First-principles data

* sodium palladium hydride Na2PdH6 (space group Fm-3m), (111) slab, t_film = 16.7 Å: PBEsol calculated lowest direct bandgap 3.022 eV